Task: estimate the r2SCAN+rVV10 result for a (0001) slab of rhombohedral Cs2Ta3SnSb4 [R-3m].
Answer: electron work function 1.43 eV

Task: estimate the VASP (LDA) result for the Sn recoil in SiC.
Answer: atomic displacement threshold energy (Ed) 37.5 eV, threshold electron energy for displacement 1020 keV, activation energy for return 0.0261 eV and relaxation volume of the defect pair 16.6 Å³

Task: estimate the r2SCAN result for monoclinic SrSn3S4 [Cm].
Answer: formation enthalpy -0.98 eV/atom

Q: What does r2SCAN give for orthorhombic Cu2InNbSe4 [Ama2]?
A: The magnetic moment is 0.00 μB per atom.

Task: estimate the HSE06 result for triclinic NaSbClF5 [P1].
Answer: calculated smallest direct gap 5.51 eV

Q: What does r2SCAN give for cubic Cd4SF6 [Fd-3m]?
A: The formation enthalpy is -2.13 eV/atom.

Task: estimate the r2SCAN+rVV10 result for LaPtPb [P-62m].
Answer: mean atomic volume 24.6 Å³ per atom

Task: estimate the r2SCAN result for monoclinic K7Bi9O24 [Pm].
Answer: ρ_calc 7.10 g/cm3, signed distance to the hull of all other phases (positive above) 30 meV/atom, atomization energy per atom 3.63 eV/atom and D(EF) 0.06 per eV per atom

Task: estimate the HSE06 result for K2SbF5 [Cmcm].
Answer: calculated band-gap energy 6.08 eV

Q: What does our DFT code (r2SCAN) give for GaSb doped to 10^20.04 cm⁻³ with beryllium and grown at 700 °C with the anion chemical potential a fraction 1 of the way from the anion-poor to the anion-rich limit?
A: The common logarithm of the number of holes per cubic centimeter is 20.04, the log10 dopant solubility [cm^-3] is 20.65 and the supersaturation in energy terms is -0.410 eV.

Q: What does r2SCAN give for trigonal Na3CuF4 [P-3m1]?
A: The mean atomic volume is 13.1 Å³ per atom.

Q: What does r2SCAN give for a (2 1 1) slab of cubic Tc3As7 [Im-3m] (another cut of the same face)?
A: The surface energy is 0.86 J m-2.